First-principles data

Compound & Space group & System & Theory & Remark & Result & experimental value \\
\hline
LiKO & R3m & - & TASK & - & average electron effective mass 0.60 m0 & - \\
Rb2Pt & Fm-3m & - & PBEsol & - & lowest ω_opt(Γ) (< 0 if imaginary) 68.60 1/cm; average high-frequency dielectric constant 4.921; polarization-averaged long-wavelength refractive index 2.218; birefringence Δn (n_e − n_o) 0.000 & - \\
Ni6Au3Zn2Cu & C2/m & - & vdW-DF-cx & - & density of states within about 0.4 eV of the Fermi energy 1.228 states/eV per atom; spin polarisation in the vicinity of the Fermi level -10.22 %; largest local magnetic moment (spin contribution) 0.123 μB & - \\
LaY₂O₄I & P4/mmm & fixed LaSb₂O₄I cell & PBEsol & - & lowest ω_opt(Γ) (< 0 if imaginary) 22.74 1/cm & - \\
Y₃PtZn₃Si₂ & P6̄2m & - & PET-OMat-S (machine-learned potential) & - & Voigt–Reuss–Hill shear modulus 53.44 GPa; Young's modulus (Voigt–Reuss–Hill average) 133.5 GPa; elastic constant C11 143.6 GPa; elastic constant C12 38.16 GPa; elastic constant C13 72.51 GPa; elastic constant C33 153.9 GPa & - \\
CdSn₃ & I4/mmm & - & HSE06 & doubtful & density of states within about 0.2 eV of the Fermi energy 0.491 states/eV per atom; mean Fermi velocity ⟨v_F⟩ 11.17 10⁵ m/s & - \\
Zr₃Ti₃Ge₂As & P6̄2m & (0001) biaxial strain, ε = +2% & r2SCAN-L & - & density of states within about 0.2 eV of the Fermi energy 0.397 states/eV per atom & - \\
Ba2LaTaO6 & I4/m & - & PET-OMAD-S (machine-learned potential) & - & volume 16.1 A^3/atom & - \\
KBiF₄ & I4₁/amd & - & PBEsol & - & Debye temperature from elastic constants 281.3 K & - \\
Ba₃In₂As₄ & C2/c & - & MACE-MPA-0+D3(BJ) (machine-learned potential) & - & heat of formation -0.84 eV atom⁻¹ & - \\
Mg₄N₂BrI & R3̄m & - & TM & - & volume 16.1 A^3/atom & - \\
Cs2Rb2TeHI & Imm2 & - & PBEsol & - & calculated energy band gap 2.07 eV & - \\
Ni7Cu & Fm-3m & on the lattice of Ni7Ag & PBEsol+DMFT & - & highest long-lived on-site d-electron moment in the paramagnetic (PM) phase 0.381 μB; largest instantaneous d-shell magnetic moment 1.039 μB; quasiparticle mass renormalization 2.578 & - \\
Ti₂TaAl₅ & Pmm2 & - & r2SCAN+rVV10 & - & density of states within about 0.2 eV of the Fermi energy 0.426 states/eV per atom & - \\
TaNb2Rh3 & P4/mmm & - & MACE-MPA-0 (machine-learned potential) & - & volume 16.0 A^3/atom & - \\
HfRhPdSn & F4̄3m & fixed HfRhNiSn cell & r²SCAN & - & density of states within about 0.2 eV of the Fermi energy 0.519 states/eV per atom; mean Fermi velocity ⟨v_F⟩ 4.310 10⁵ m/s; ħω_p (directional average) 3.928 eV; product of resistivity and electron mean free path, averaged over directions 14.38 10⁻¹⁶ Ω m² & - \\
WMoO₄ & Cmmm & uniaxial strain ∥ [001]: -1.5% & r²SCAN & - & density of states within about 0.2 eV of the Fermi energy 0.270 states/eV per atom; ħω_p (directional average) 4.042 eV; product of resistivity and electron mean free path, averaged over directions 16.85 10⁻¹⁶ Ω m²; strain energy E_s 3.192 meV atom⁻¹; σ_uniaxial (tensile > 0) -6.632 GPa & - \\
TaAl₂ & P4/nmm & - & r²SCAN & - & ρ 7.433 g/cc; average nearest-neighbor distance ⟨d_NN⟩ 2.661 angstrom; unit-cell edge length a 3.396 angstrom; lattice parameter c 9.098 angstrom; average distance from the Al site to the atoms in its nearest-neighbour shell 2.737 angstrom & - \\
Ir₂Ni₄In₂BC & I4/mmm & - & PBEsol & - & density of states within about 0.2 eV of the Fermi energy 0.552 states/eV per atom & - \\
magnesite (magnesium carbonate) & R3̄c & uniaxial strain ∥ [11̄00]: -3% & r²SCAN & - & lowest ω_opt(Γ) (< 0 if imaginary) 219.6 1/cm; average κ_L at room temperature 18.89 W/m-K; basal-plane (⊥ c) lattice thermal conductivity at room temperature 19.09 W/m-K; κ_ph ∥ c at room temperature 18.50 W/m-K; κ_l,avg (300 K, no isotope scattering) 19.33 W/m-K & unstrained MgCO3 (magnesite, R-3c): thermal conductivity = 5.83 W/(m K) (polycrystal, 298 K, average over crystal orientations), thermal conductivity = 5.83 W/(m K) (polycrystal, 298 K), thermal conductivity = 5.82 W/(m K) (298 K, natural) \\
PdTeSe4 & C2/m & - & PBEsol & - & calculated energy band gap 0.00 eV & - \\
In2GaAl2P5 & R3m & - & rVV10 & - & calculated energy band gap 0.97 eV & - \\
RbHS (rubidium hydrosulfide) & P2₁/m & - & r²SCAN & - & lowest ω_opt(Γ) (< 0 if imaginary) 35.72 1/cm; average high-frequency dielectric constant 2.647; polarization-averaged long-wavelength refractive index 1.627 & - \\
Zn₂SSe & P3m1 & - & LDA & - & volume 19.9 A^3/atom & - \\
Hf₃NbC₂Si₂ & P3m1 & - & PBEsol & - & room-temperature resistivity 34.8 μΩ cm & - \\
Ta₃Ga & Pm3̄n & - & MACE-MPA-0 (machine-learned potential) & - & volume 16.7 A^3/atom & - \\
RhGeO₄ & Cmmm & uniaxial strain ∥ [010]: +2% & PBEsol & - & volume 10.1 A^3/atom & - \\
Co₂GaAl & P4/mmm & - & LDA & - & volume 11.1 A^3/atom & - \\
CaPt₃Ga₄ & P4/mmm & - & LDA & - & density of states within about 0.2 eV of the Fermi energy 0.417 states/eV per atom & - \\
BeInAlSe₄ & I4̄ & - & PBEsol & - & volume 23.3 A^3/atom & - \\
YFe₂GeSi & I4mm & +1.5% biaxial (001) strain at constant perpendicular cell length & r2SCAN+SOC & doubtful: the cells may be in different spin or electronic states, so their differences needn't come from the stated change & largest local magnetic moment (spin contribution) 1.965 μB; highest atom-resolved orbital moment m_L in absolute value 0.046 μB & - \\
LaCo2Si2 & Fmmm & - & HSE06 & - & calculated energy band gap 0.00 eV & - \\